Task: estimate the r2SCAN result for an O atom (bonded to 4 Zn; 1.83 Å from the defect) at an O vacancy (charge +2; the missing O was bonded to 1 In and 3 Zn; nearest metals Zn at 1.8 Å, Zn at 2.4 Å, Zn at 2.5 Å, Zn at 2.9 Å and In at 3.2 Å) in In-Ga-Zn oxide (amorphous, 5:1:6 metal atomic ratio) (remark: such values missed their lab check; a learned potential made the glass).
Answer: quadrupole coupling C_Q of ¹⁷O -3.82 MHz and field-gradient asymmetry η 0.53

Task: estimate the HSE06-D3(BJ)//r2SCAN+rVV10 result for the reaction SiH2Cl2(g) → SiHCl2* + H* (dissociative adsorption; SiHCl2 goes to the Ge rest atom and H to the Ge adatom) at an adatom and the nearest rest atom (bare Ge and bare Ge) on clean adatom-covered Ge(111)-(2×2) surface (1.66 nm² cell) (remark: not checked against measurements).
Answer: adsorption energy before reaction (negative if bound) -0.56 eV, reaction energy (from the separated reactants to the product) -0.48 eV and reaction energy (from the separated reactants to the product, at the best site found) -1.12 eV

Task: estimate the HSE06 result for a vacant Si site in α-quartz SiO₂ (P3₂21) (charge -1, spin 1/2, about C1 symmetry, nucleus: Si with 4 O at 1.61 to 1.64 Å, 1.64 Å from the atom with the most spin) (remark: this charge is never the stable one; the isotropic part lacks core polarization).
Answer: principal ²⁹Si hyperfine value (smallest in size) 37.7 MHz, principal ²⁹Si hyperfine value (middle in size) 40.3 MHz and principal ²⁹Si hyperfine value (largest in size) 42.0 MHz

Task: estimate the r2SCAN ΔSCF on HSE06 geometries result for a Si atom (bonded to 3 Si at 2.34 to 2.35 Å; 0.0 Å from the defect's centre; 0.7 Å into the Si from the interface) at a Si dangling bond (backed by three Si, a model of the Pb1 centre) (charge -1; 0.7 Å into the Si from the interface) in a stack of model 3 of the SiO₂/Si(001) interface (remark: atoms' shifts narrowly missed their lab check; one small model of the interface; the frozen core made Si's shifts 12% too large in test molecules).
Answer: core-level Si 2p binding-energy shift (relative to the mean line inside the Si without the defect) -1.65 eV

Q: What does r2SCAN-D4/SMD//B3LYP-D4 with no outer waters and a literature proton hydration energy give for the aqueous half-reaction [FeCl(H2O)5]²⁺ + e⁻ ⇌ [FeCl(H2O)5]⁺ (remark: the same calculation in ωB97M-V/SMD missed its lab check; the method's mean absolute error on like measurements is 0.26 V)?
A: The standard reduction potential vs SHE is 0.72 V.

Task: estimate the PBEsol on r2SCAN+rVV10 geometries result for a shorted capacitor of tetragonal (P42/nmc) ZrO2 (100) between W(110) electrodes (8 cation planes thick, clamped to the polar phase's lattice, pseudocubic indices, fourfold axis in the plane along the polar phase's long axis, bcc W strained to fit the film, abrupt single-domain model) (remark: the same calculation in HSE06 missed its lab check).
Answer: electron barrier (mean of both interfaces) 0.70 eV and hole barrier (mean of both interfaces) 3.35 eV

Task: estimate the r2SCAN+rVV10 result for free-standing wz-GaN(112̄0) (bulk space group P6_3mc, thickness of 10 cation layers) (with 4 H2O taken up on each face per 29 Å² cell) (remark: not checked against measurements).
Answer: mean bond length of NH bound to 3 cations (inside the film) 1.95 Å and mean Bader charge of NH bound to 3 cations (inside the film) -1.06 e

Q: What does HSE06 on r2SCAN geometries give for Si:As (Fd-3m, 3.12 at.% substitutional, N_As = 1.5×10²¹ cm⁻³) (periodic array of neutral dopants, at the undoped r2SCAN lattice, no spin-orbit coupling) (remark: this method missed its lab check)?
A: The Fermi level above the valence band edge is 1.455 eV, the optical effective mass of the electrons is 0.358 m_e and the unscreened plasma energy is 2.44 eV.

Q: What does r2SCAN give for an In atom (bonded to 6 O; 3.36 Å from the defect) at interstitial H (charge -1; as H on metal; nearest metals In at 1.9 Å, In at 2.0 Å, Ga at 3.0 Å, In at 3.1 Å and In at 3.4 Å) in amorphous In-Ga oxide (In:Ga = 3:1) (remark: such values missed their lab check, which had only other elements; a learned potential made the glass; usually not the lowest form at this charge; includes a lasting rearrangement of the glass)?
A: The quadrupole coupling C_Q of ¹¹⁵In is 58 MHz and the field-gradient asymmetry η is 0.30.

Q: What does r2SCAN+rVV10 give for single Ti atom on freestanding 1T-HfS₂ monolayer with two S vacancies at nearest sites on opposite faces (at the transition state for passing through) (remark: the spin state depends on the k-mesh; the highest hop lies on one face, not in the crossing)?
A: The Hirshfeld moment of Ti is 1.59 μB and the net spin moment is 0 μB.

Q: What does PBEsol (partly with r2SCAN force constants) + T-matrix give for O in an interstitial position in cubic BAs (neutral) (remark: not checked against measurements; from a small supercell, whose images affect the defect strongly; rough, as an atom is too loosely held to be harmonic)?
A: The resonant phonon-scattering frequency is 1.3 THz.

Task: estimate the HSE06 result for an O vacancy with 2 H added, near the interface between amorphous SiO₂ and the amorphous InGaZnO₄ beneath it (model 2) (0.5 Å into the amorphous SiO2 from interface 2) (remark: one site in one model; includes a wider rearrangement of the stack; the passivant doesn't stay bonded at the defect; not checked against measurements).
Answer: passivation reaction energy (negative if exothermic) exchanging atoms with H2 molecules (Fermi level at mid-gap of amorphous InGaZnO4) -2.81 eV

Q: What does HISS give for an Ag-on-Ti substitution in rutile (TiO₂) (net spin 1 μB at charge -2 and 0 μB at charge -3) (remark: depends on the cell's size; such values missed their lab check)?
A: The vertical emission energy if radiative (electron capture at charge -2) is 0.79 eV and the vertical photoionization energy (electron release from charge -3) is 2.67 eV.

Task: estimate the optB88-vdW//rev-vdW-DF2 result for Ta(C₂H₅)(CH₃)₃Cl(a) + H(a) → Ta(CH₃)₃Cl(a) + C₂H₆(a) on Al₃Ta(110) (Al-terminated) (remark: this method puts whole depositions too far uphill).
Answer: reaction energy (each species adsorbed separately) -1.43 eV

Q: What does HSE06 on r2SCAN+rVV10 geometries give for non-polar orthorhombic HfO₂ (space group Pbcn) (clamped to the polar phase's (001) plane at -1% biaxial strain, in its own lowest orientation) (remark: not checked against measurements)?
A: The highest filled level relative to the polar Pca21 film's (aligned at the anions) is -0.41 eV and the lowest empty level relative to the polar Pca21 film's (aligned at the anions) is 0.02 eV.

Task: estimate the r2SCAN result for an O atom (bonded to 1 In and 2 Ga; 3.14 Å from the defect) at an O vacancy (charge +2; the missing O was bonded to 3 In and 1 Ga; nearest metals In at 2.2 Å, Ga at 2.4 Å, In at 2.4 Å, In at 2.6 Å and Ga at 3.4 Å) in amorphous InGaZnO₄ (a-InGaZnO₄) (remark: not checked against measurements; a learned potential made the glass; without the cell's charged background, about 0.2 eV higher per unit of positive charge; with the core hole its sign may differ).
Answer: initial-state O 1s binding-energy shift (relative to its element's mean in the defect-free film) 0.42 eV and initial-state O 1s binding-energy shift (relative to the same atom without the defect) 0.17 eV

Task: estimate the PBE0-D3(BJ)//ωB97X-D3(BJ) result for the gas-phase dissociation SnMeCl → SnCl + CH3 (remark: not checked against measurements).
Answer: bond dissociation energy at 0 K 2.32 eV

Q: What does ωB97M-V//ωB97X-D3(BJ) give for the gas-phase dissociative ionization e⁻ + SnHBr3 → SnBr3 + H⁺ + 2 e⁻ (remark: not checked against measurements)?
A: The thermochemical threshold energy at 0 K is 16.28 eV.

Task: estimate the HSE06 result for O_ad on free-standing ML 2H-MoS₂ at 2% tensile biaxial strain (remark: not checked against measurements).
Answer: formation energy when neutral (from O2 gas) -0.38 eV

Q: What does r2SCAN give for the Σ51 (1 1 10)[1-10] symmetric tilt grain boundary in bcc Nb (remark: not checked against measurements)?
A: The work of separation to the crystal's plain, relaxed faces is 4.25 J/m² and the work of cleaving the perfect crystal on the boundary's planes is 5.05 J/m².

Q: What does transition-state theory on optB88-vdW//r2SCAN+rVV10 give for the reaction Hf(NMe2)4 → Hf(NMe2)3* + NMe2* (Hf(NMe2)4 = tetrakis(dimethylamido)hafnium) at a full inhibitor layer of hexanethiol (bound by HexSH → C6H13S* + ½ H2; 5.7 per nm²) on clean ruthenium (0001) surface (1.57 nm² cell, gas at 10 Pa) (remark: not checked against measurements; from a constrained structure, not a true saddle; the inhibitors move aside, over an unknown barrier; with estimated vibrations)?
A: The log10 of the rate constant of the reaction from the adsorbed state in s⁻¹ (250 °C) is -76.6.

Task: estimate the detailed balance with unit sticking on optB88-vdW//rev-vdW-DF2 result for atomic I adsorbed on Si-terminated C54-TiSi2(111) (remark: the same calculation in rev-vdW-DF2 missed its lab check on binding energies).
Answer: log10 of the desorption rate constant in s⁻¹ (200 °C) -11.7, log10 of the desorption rate constant in s⁻¹ (300 °C) -7.3 and log10 of the desorption rate constant in s⁻¹ (400 °C) -4.2

Q: What does r2SCAN give for a C-on-Si substitution adjacent to H in an interstitial position in beta-Si₃N₄ (P6₃/m) (net spin 0 μB at charge -1 and 1 μB at charge -2) (remark: it has rearranged away from the named sites; one charge is never the lowest (negative U); this method missed its lab check)?
A: The transition level above valence band (-1/-2) is 4.11 eV and the transition level below conduction band (-1/-2) is 0.88 eV.

Q: What does PBEsol (partly with r2SCAN force constants) + T-matrix and Boltzmann transport give for an Er-on-In substitution in InP (neutral, 1e20 defects/cm³) (remark: the same calculation in r2SCAN missed its lab check)?
A: The mean phonon-defect scattering rate from the mass change alone (0.5 THz) is 0.014 ns⁻¹, the mean phonon-defect scattering rate from the mass change alone (1 THz) is 0.42 ns⁻¹, the mean phonon-defect scattering rate from the mass change alone (1.5 THz) is 11 ns⁻¹, the mean phonon-defect scattering rate from the mass change alone (2 THz) is 11 ns⁻¹ and the mean phonon-defect scattering rate from the mass change alone (3 THz) is 1.2 ns⁻¹.